Simulation summary

Crystal  Symmetry  System  Functional  Surface energy [J/m²]
GaAl2P3 (gallium aluminum phosphide)  P3m1  (11-20) face, thickness t = 7.7 Å  PBEsol  0.94